DFT results

BaLaAl4 in P6/mmm | DFT (r2SCAN) | density 3.71 g/cm³ | cohesive energy 3.78 eV/atom | states at Fermi level 0.376 per eV per atom
Cu2GeMgTe4 in I-4 | r2SCAN+rVV10 | density 5.44 g/cm³ | energy above competing phases 41 meV/atom | cohesive energy 3.32 eV/atom
Ru2Si2Y in I4/mmm | DFT (r2SCAN) | density 6.97 g/cm³ | cohesive energy 6.18 eV/atom | states at Fermi level 0.421 per eV per atom
In12Pt5 in Cmmm | DFT (PBE) | density 9.91 g/cm³ | energy above competing phases 20 meV/atom | cohesive energy 3.66 eV/atom | states at Fermi level 0.39 per eV per atom
F7LaSr2 in Imm2 | DFT (r2SCAN) | density 5.00 g/cm³ | energy above competing phases 63 meV/atom
dirhodium phosphide (Rh2P) in Fm-3m | DFT (PBE) | density 9.23 g/cm³ | energy above competing phases -190 meV/atom | cohesive energy 5.75 eV/atom | states at Fermi level 0.33 per eV per atom [experiment: density 9.13 g/cm³ (cubic)]
IrPt5Sn2 in I4mm | DFT (r2SCAN) | density 17.96 g/cm³ | energy above competing phases 169 meV/atom | cohesive energy 5.46 eV/atom | states at Fermi level 0.97 per eV per atom
Tl2O in R-3m | r2SCAN+rVV10 | density 10.41 g/cm³ | energy above competing phases -84 meV/atom | cohesive energy 3.20 eV/atom [experiment: Tl2O (rhombohedral, R-3m): density 10.36 g/cm³]
HgZr in P4/mmm | r2SCAN+rVV10 | density 11.52 g/cm³ | energy above competing phases -59 meV/atom
O9Ra3W2 in P63/mmc | DFT (r2SCAN) | density 8.96 g/cm³ | energy above competing phases -16 meV/atom | cohesive energy 6.14 eV/atom
GaPd2 in Pnma | DFT (r2SCAN) | density 10.71 g/cm³ | energy above competing phases -35 meV/atom | cohesive energy 4.32 eV/atom | states at Fermi level 0.40 per eV per atom
tetragonal perovskite rubidium tantalate in P4mm | DFT (r2SCAN) | density 7.86 g/cm³ | energy above competing phases 21 meV/atom | cohesive energy 6.28 eV/atom
Cu2Tb2Te in P-6m2 | DFT (r2SCAN) | density 8.19 g/cm³ | energy above competing phases 0 meV/atom | states at Fermi level 0.58 per eV per atom
cesium silver antimony bromide double perovskite | r2SCAN+rVV10 | density 4.69 g/cm³ | energy above competing phases -4 meV/atom | cohesive energy 2.88 eV/atom
In6O12Te in R-3 | DFT (r2SCAN) | density 7.16 g/cm³ | energy above competing phases 4 meV/atom | cohesive energy 4.39 eV/atom
BaGaGeH in P3m1 | r2SCAN+rVV10 | density 5.57 g/cm³ | energy above competing phases -38 meV/atom | cohesive energy 3.55 eV/atom
CuScTe2 in I-42d | DFT (r2SCAN) | density 4.97 g/cm³ | energy above competing phases 180 meV/atom | cohesive energy 3.87 eV/atom
Ge3SSb2Ti3 in Cmme | DFT (r2SCAN) | density 6.57 g/cm³ | energy above competing phases 100 meV/atom | cohesive energy 4.31 eV/atom | states at Fermi level 0.36 per eV per atom
B2LaN3 in C2221 | r2SCAN+rVV10 | density 4.99 g/cm³ | cohesive energy 6.73 eV/atom
CaLi3MnN3 in R-3 | DFT (r2SCAN) | density 3.04 g/cm³ | energy above competing phases -28 meV/atom | cohesive energy 3.86 eV/atom
AgBa2ScSi2 in P-4m2 | r2SCAN+rVV10 | density 4.91 g/cm³ | energy above competing phases 46 meV/atom | cohesive energy 4.11 eV/atom | states at Fermi level 0.09 per eV per atom
Ag5Al5BaK in Amm2 | DFT (r2SCAN) | density 5.33 g/cm³ | energy above competing phases 4 meV/atom | cohesive energy 3.13 eV/atom | states at Fermi level 0.34 per eV per atom
Eu2O4SeTh in P4/mmm | DFT (r2SCAN) | density 8.04 g/cm³ | energy above competing phases 38 meV/atom | cohesive energy 6.30 eV/atom | states at Fermi level 0.47 per eV per atom
Mg2Pt in I4/mmm | DFT (r2SCAN) | density 7.80 g/cm³ | energy above competing phases 86 meV/atom | cohesive energy 3.69 eV/atom | states at Fermi level 0.32 per eV per atom
Ba2Ge3Pt in P6/mmm | DFT (r2SCAN) | density 7.01 g/cm³ | energy above competing phases 15 meV/atom | cohesive energy 4.38 eV/atom | states at Fermi level 0.40 per eV per atom
LaRhSi in P4/nmm | r2SCAN+rVV10 | density 7.13 g/cm³ | energy above competing phases 43 meV/atom | cohesive energy 5.95 eV/atom | states at Fermi level 0.58 per eV per atom
Ag2BaO4 in I41/amd | DFT (r2SCAN) | density 5.74 g/cm³ | cohesive energy 3.73 eV/atom
BiNbTa2 in I4/mmm | r2SCAN+rVV10 | density 12.50 g/cm³ | cohesive energy 6.49 eV/atom | states at Fermi level 0.93 per eV per atom
CaAc2PtGe2 in Pnma, no spin | DFT (r2SCAN) | density 8.14 g/cm³ | cohesive energy 4.68 eV/atom
SrHg2F6 in P-3m1 | DFT (r2SCAN) | density 7.48 g/cm³ | energy above competing phases 6 meV/atom | cohesive energy 3.37 eV/atom
CN2Nb2Sr in P-3m1 | DFT (PBE) | density 6.85 g/cm³ | energy above competing phases 90 meV/atom | cohesive energy 6.50 eV/atom | states at Fermi level 0.19 per eV per atom
lead tetrafluoride (PbF4) in I4/mmm | DFT (r2SCAN) | density 6.40 g/cm³ | energy above competing phases 20 meV/atom | cohesive energy 3.31 eV/atom [experiment: density 6.7 g/cm³, cohesive energy 3.02 eV per atom (heats of formation)]